the gas-phase insertion SiHCl3 + SiH2 → SiH3SiCl3 was studied in ωB97M-V//ωB97X-D3(BJ) (remark: this method missed its lab check on activation energies; part of the path wasn't followed, so the barrier may be higher), where its enthalpy of the singlet transition state for step 2 of 2 relative to the separated reactants at 298 K equals -19.4 kJ/mol.
Within PBE0-D3(BJ)//ωB97X-D3(BJ), the gas-phase silylation Ir(acac)(CO)2 + SiHCl3 → Ir(SiCl3)(CO)2 + Hacac (Hacac: acetylacetone (enol), acac: acetylacetonate) (remark: not checked against measurements) is found to have an enthalpy of the singlet transition state for step 1 of 2 relative to the separated reactants at 298 K of 49.3 kJ/mol.
the reaction RhCl3(g) + SiH4(g) → Rh(SiH3)Cl2(g) + HCl(g) was studied in r2SCAN-D4//ωB97X-D3(BJ) (remark: not checked against measurements; DFT didn't confirm the whole path; a ground state's spin is unsure; part of the path wasn't followed, so the barrier may be higher), where its transition-state enthalpy at 298 K (relative to the separated reactants, triplet path) equals -69.4 kJ/mol.
the gas-phase reaction Hf(CH3O)(MeCp)2(CH3) + cyclo[NHSiH2NHSiH2] → Hf(NHSiH2NHSiH2OCH3)(MeCp)2(CH3) (second reactant: a molecular model of a silazane ring of two Si; surface modeled: silicon nitride) was studied in ωB97M-V//ωB97X-D3(BJ) (remark: not checked against measurements; a structure keeps a stray imaginary mode), where its enthalpy of the singlet transition state for step 1 of 2 relative to the separated reactants at 298 K equals -13.7 kJ/mol.
Within ωB97M-V//ωB97X-D3(BJ), the vapor-phase conversion of Rh(CH2CHCH2)3 and AlI3 into Rh(CH2CHCH2)2I and Al(CH2CHCH2)I2 by exchange of ligands (remark: not checked against measurements) is found to have an enthalpy of the singlet transition state for step 1 of 2 relative to the separated reactants at 298 K of -47.0 kJ/mol.
the gas-phase ligand exchange MoF6 + AlH3 → MoHF5 + AlH2F was studied in PBE0-D3(BJ)//ωB97X-D3(BJ) (remark: not checked against measurements), where its enthalpy of the singlet transition state for step 1 of 2 relative to the separated reactants at 298 K equals -6.1 kJ/mol.
Within CCSD(T)//ωB97X-D3(BJ), the gas-phase oxidative addition RhCp(CO) + CH4 → RhH(CH3)Cp(CO) (remark: the same calculation in ωB97M-V missed its lab check on activation energies; its basis overbinds saddles with such heavy atoms, so the barrier is probably too low) is found to have an enthalpy of the singlet transition state for step 2 of 2 relative to the separated reactants at 298 K of -39.9 kJ/mol.
Within ωB97M-V//ωB97X-D3(BJ), the gas-phase addition reaction of MoO2Cl2 with HCHO giving Mo(HCOO)(OH)Cl2 (remark: not checked against measurements) is found to have a H(TS) − H(separated reactants) at 298 K for triplet step 2 of 2 of 236.1 kJ/mol.